Computed values

formula  space group  case  method  remark  result
a-Hf$_2$Si$_2$O$_5$N$_2$  -  reaction Si-N + HF → Si-F + H-N of one molecule with one Si-N bond, at one 1.78 Å bond picked for a low transition state and for a low product, with the attacked Si bonded to 3 O and 1 N, and the leaving N to 3 Si at angles of 116° and 120° to the bond  r2SCAN+rVV10  a learned potential made the glass; the molecule splits at another bond first  ZPE correction to the reaction energy (from the gas-phase molecule and pristine glass) 0.14 eV
symmetric [1-210] tilt GB on the (30-35) plane in hcp Ru  -  -  r²SCAN  -  radius of the largest interstitial hole, to the nearest nucleus 1.98 angstrom
gas-phase dissociation MoCp(CO)⁺ → MoCp + CO⁺  -  -  ωB97M-V//ωB97X-D3(BJ)  not checked against measurements  dissociation energy (T = 0 K) 9.90 eV
an In dangling bond (backed by two P and one O) near the interface of Al2O3 on In-terminated InP(001)  -  0.4 Å into the InP from interface 2, the lower cation-terminated (001) face of InP against Al2O3, total charge 0, reaction: In-H → bare In + H in a nearby bond  r2SCAN + harmonic transition-state theory  one path at one site in one model; the bonds that change differ from those named; only H's modes are counted; no tunnelling; not checked against measurements  forward-rate isotope ratio, H over D, at T = 125 °C 1.7; forward-rate isotope ratio, H over D, at T = 400 °C 1.5
amorphous InGaZnO$_4$ generated with a cooling rate of 3 K/ps  -  Ga atom (bonded to 4 O at 1.84 to 1.98 Å), pristine, quenched model 7  r²SCAN  such values missed their lab check; a learned potential made the glass  ⁷¹Ga QCC (C_Q) 15.3 MHz; EFG tensor asymmetry 0.76
N vacancy near the Si$_3$N$_4$/polar-GaN interfaces  -  Si$_3$N$_4$/GaN interface #2 (N-polar, (000-1)), 1.4 Å on the amorphous Si$_3$N$_4$ side, bonded to 3 Si  TASK  one site in one model; a metastable level in HSE06; the same calculation in HSE06 missed its lab check  +1/0 trap level above the GaN valence band edge 2.94 eV
Mg substituting for one Si atom at a depth of 5.1 Å in Si-terminated PtSi(011)  -  indices refer to a cell with b < a < c  rev-vdW-DF2  this method missed its lab check on pure metals  energy to replace one silicon atom with magnesium using the elemental solids as reservoirs -0.47 eV
amorphous SiO$_2$ with 4.1×10¹⁴ OH/cm²  -  reaction O-[C5H13O2Si]* + Ru(EtCp)(dmpd) → O-Ru(EtCp)* + [C5H13O2Si]dmpd (Ru(EtCp)(dmpd) = (2,4-dimethylpentadienyl)(ethylcyclopentadienyl)ruthenium) at a full inhibitor layer of trimethoxy(propyl)silane (bound by Si(nPr)(OMe)3 + H* → SiC5H13O2* + CH4O; 2.8 per nm²), less one molecule per cell,, in-plane cell area 1.45 nm², pressure of the gas 10 Pa  transition-state theory on rev-vdW-DF2//r2SCAN+rVV10  not checked against measurements; a higher saddle may lie on the way; from a constrained structure, not a true saddle; one patch of a glass that a learned potential made; the slab has a lower form; with estimated vibrations  log10 of the rate constant from the adsorbed state in s⁻¹ at 250 °C -15.4
H$_2$ on the clean bixbyite Y$_2$O$_3$(111) surface  -  coverage 0.52 × 10¹⁴ cm⁻², molecular state  ωB97M-V//r2SCAN+rVV10  -  adsorption energy E$_{ads}$ (negative = exothermic) -0.18 eV
hydroxylated monoclinic HfO2(-111), with 2.3 terminal OH and 2.3 bridging OH per nm²  -  reaction O-H* + AlMe2Cl → O-AlMeCl* + CH4 (first ligand exchange), cell area 1.31 nm²  r2SCAN+rVV10  -  highest occupied level of the slab relative to the vacuum level before the reaction -7.02 eV; energy of the slab's lowest unoccupied state relative to the vacuum level before reaction -2.18 eV; change in the slab's outward dipole per supercell on going from the initial surface to the saddle point -0.12 e Å
a-SiBCN containing 8 at.% H (Si$_{28}$B$_{24}$N$_{54}$C$_8$H$_{10}$ cell)  -  one H2 molecule, passing through a ring of 4 Si, 5 B and 9 N at one cell's bottleneck, centered 1.78 Å from the nearest atom of the glass before gas insertion, closest approach H to H 1.84 Å  r2SCAN+rVV10  the glass is a bond-switching model; for the intact gas, which may also react with the glass  hop length 3.2 angstrom; net displacement of the most displaced host atom in the barrier-crossing event 0.0 angstrom; single-hop migration barrier from the shallower site (coarser settings) 0.08 eV; activation energy for that single hop out of the deeper well (coarser computational settings) 0.25 eV
O(2×1)/Mo(110) with threefold-hollow adsorption at θ_O = 0.5  -  Cl atom (in Cl4Ta; bonded to Ta, and to 2 Mo of the surface) of reacted TaCl5 (split into Cl4Ta (on Mo and O) and Cl (on Mo)), at a coverage of 0.89/nm²  PBEsol ΔSCF on r2SCAN+rVV10 geometries  not checked against measurements; other products may be lower  ΔE$_B$(Cl 2p3/2) vs. the mean for inequivalent Ta-bound Cl in TaCl$_5$(g) after adding the work function Φ of the adsorbate-free surface -1.77 eV
LaF$_3$ (0001) surface  -  reaction La* + 3 F* + Hacnac(g) → La vacancy + LaF2(acnac)(g) + HF(g) (acnac = 4-iminopent-2-en-2-olate) at a top La atom (originally bonded to 9 F), 1.33 nm² supercell  r2SCAN+rVV10  this method missed its lab check on which materials etch  ΔE$_{rxn}$ per atom removed (overall reaction) 6.32 eV
aqueous-phase acidic hydrolysis of the silicon–nitrogen bond by H$_3$O⁺ in silicon nitride modeled as the Si(NH$_2$)(OH)$_2$-NH$_2$ cluster  -  associative pathway, 3 additional explicit waters, etchant concentration 1 mol/L  ωB97M-V/C-PCM//B3LYP-D4  this method missed its lab check; ωB97M-V's Si-N barriers are far below those from measured etch rates  largest free energy barrier at 25 °C measured from the reactants or any preceding minimum 27.5 kJ mol⁻¹; log10 of the pseudo-first-order Eyring rate constant per bond in s⁻¹ at 25 °C and 1 mol/L etchant 8.0
gas-phase abstraction Pt(MeCp)(CH3)3 + H → Pt(cyclo[C(CH2)CHCHCHCH])(CH3)3 + H2  -  -  transition-state theory with Eckart tunneling on PW6B95-D3(BJ)//ωB97X-D3(BJ)  not checked against measurements  log10(k$_∞$/cm³ molecule⁻¹ s⁻¹) at 100 °C -13.1; log10(k$_∞$/cm³ molecule⁻¹ s⁻¹) at 200 °C -12.6; log10(k$_∞$/cm³ molecule⁻¹ s⁻¹) at 300 °C -12.3; log10(k$_∞$/cm³ molecule⁻¹ s⁻¹) at 400 °C -12.0
sapphire (Al$_2$O$_3$)  -  $\mathrm{Si_{Al}}$-$\mathrm{O_{i}}$ complex, charge +1, atom: O with 1 O at 1.42 Å, 1 Si at 1.65 Å and 1 Al at 2.19 Å, part of the defect  HSE06 ΔSCF on r2SCAN geometries  such values missed their lab check  O 1s binding energy shift with respect to the pristine bulk 2.15 eV
pristine (010) facet of Pnma NiSi (smallest lattice constant b)  -  Cl atom (bonded to Si of the surface) of reacted SiH3Cl (split into SiH3 (on Ni and Si) and Cl (on Si)), at a coverage of 0.89/nm²  RPBE ΔSCF on r2SCAN+rVV10 geometries  not checked against measurements; the thin slab distorts; the surface is metastable, as it has a lower form; other products may be lower  BE(Cl 2p3/2) + Φ(adsorbate-free surface) − BE(Cl 2p3/2, Cl bonded to Si in SiH$_3$Cl gas) -2.93 eV
reaction of SiF(NH$_2$)$_2$(NHSiH$_3$) with H$_2$O$_2$ in water to give SiH$_3$(NH$_2$) and SiF(NH$_2$)$_2$(OOH)  -  1 M undissociated species in pure water, implicit solvent only  DLPNO-CCSD(T)/CBS//B3LYP-D4 plus ωB97M-V/SMD solvation  checked against only a few measurements  ΔG at 25 °C -17.3 kJ mol⁻¹
Al3Ti  I4/mmm  randomly placed Al atoms on Ti sites, D022 structure, 12.0 per 100 lattice sites, or 48% of the Ti sites  GGA-PBEsol  a cell changed shape, which a film might not allow  d$_{min}$(Ti–Ti) 3.77 angstrom; smallest separation between any titanium atom and its nearest aluminum neighbour 2.69 angstrom; d$_{min}$(Al–Al) 2.68 angstrom
Zr$_5$GaSn$_3$  P6$_3$/mcm  r2SCAN-relaxed structure  HSE  -  specific Sharvin conductance, (0001) plane 0.456 ×10¹⁵ S/m²; specific Sharvin conductance, (10-10) plane 0.239 ×10¹⁵ S/m²; specific Sharvin conductance, (11-20) plane 0.242 ×10¹⁵ S/m²; specific Sharvin conductance, (10-11) plane 0.403 ×10¹⁵ S/m²
TS for inward diffusion of O at Si-terminated NiSi$_2$(111)  -  between the most stable adsorbed and absorbed (≤ 2.58 Å deep) states of O, at 2.0 atoms/nm²  rev-vdW-DF2  -  max. host atom displacement 0.45 angstrom; host strain energy E$_{strain}$ 1.41 eV
InP (space group F-43m) doped with 6.1×10²⁰ cm⁻³ Ge occupying 3.12% of the P sublattice  -  neutral dopants in a periodic supercell, undoped r2SCAN+rVV10 lattice parameters  r²SCAN  not checked against measurements  mean normal strain (ε$_{xx}$ + ε$_{yy}$ + ε$_{zz}$)/3 on freeing the cell 0.124 %; (Δa/a)/N$_{dopant}$ 2.02 Å3; calculated E$_g$(strained) − E$_g$(unstrained) for the dopant-induced lattice strain alone -0.022 eV
B2 on Si-terminated NbSi$_2$(10-12)  -  -  r2SCAN+rVV10//rev-vdW-DF2  the same calculation in rev-vdW-DF2 missed its lab check  E$_{form}$ using BH$_3$ gas and H$_2$ gas as references -1.60 eV
adsorbed MoO$_2$Cl$_2$ on rutile TiO$_2$(110) after chlorination to 2.6 terminal plus 2.6 bridging Cl per nm²  -  coverage 0.87 × 10¹⁴ cm⁻², molecular state  rev-vdW-DF2//r2SCAN+rVV10  not checked against measurements; depends on the slab's thickness  adsorption energy E$_{ads}$ (negative = exothermic) -1.07 eV